First-principles data

LDA run on MnS (P63/mmc), at 5 GPa finished: net magnetic moment = 0.00 μB/atom
PBEsol run on TiCo2Ni (P4/mmm) finished: net magnetic moment = 0.39 μB/atom
PBE run on Co4GeSi3 (Pm) finished: net magnetic moment = 0.16 μB/atom
PBE run on MnGeSb2TeSe4 (Cm, No. 8) finished: net magnetic moment = 0.55 μB/atom
revPBE run on FeCr2S2Se2 (C2/m, No. 12), +1.6% biaxial strain in the (001) plane finished: net magnetic moment = 0.29 μB/atom
PBEsol run on NbVO4 (Pmn21, No. 31) finished: net magnetic moment = 0.32 μB/atom
PBE run on CoFe2 (Fmmm, No. 69), -3% biaxial strain in the (001) plane, other dimensions held finished: net magnetic moment = 2.25 μB/atom
PBE+U run on CsFeMo2O8 (P-3m1, No. 164) finished: net magnetic moment = 0.42 μB/atom